Simulation summary

formula & symmetry & system & method & smallest-magnitude principal value of the ¹⁷O hyperfine tensor [MHz] & ¹⁷O A-tensor eigenvalue of intermediate magnitude [MHz] & principal component of A(¹⁷O) with the largest absolute value [MHz] & core correction A1c to the ¹⁷O Fermi-contact hyperfine coupling [MHz] \\
\hline
monoclinic ZrO₂ & P2₁/c, No. 14 & strontium dopant on a zirconium site next to an oxygen vacancy, charge -1, spin 1/2, on the O site with 3 Zr at a mean 2.09 Å, about C1 symmetry, nucleus: O with 4 Zr at 2.17 to 2.30 Å, 2.18 Å from the atom with the most spin & DFT-HSE06 & -21.0 & -21.1 & -27.4 & 1.27 \\
monoclinic HfO2 & P21/c & La on Hf's site next to Zr on Hf's site, charge +2, spin 3/2, about C1 symmetry, nucleus: O with 1 Zr at 2.05 Å, 1 Hf at 2.22 Å, 1 O at 2.31 Å and 1 La at 2.36 Å, 5.96 Å from the atom with the most spin & DFT-HSE06 & 5.92 & 6.08 & -75.2 & 23.2 \\
corundum (Al₂O₃) & - & niobium dopant on an aluminum site, charge -1, spin 3/2, about C3 symmetry, nucleus: O with 3 Al at 1.81 to 1.98 Å and 1 Nb at 2.16 Å, 2.16 Å from the atom with the most spin, mean of 3 alike & DFT-HSE06 & 1.59 & -1.80 & -3.00 & 1.07 \\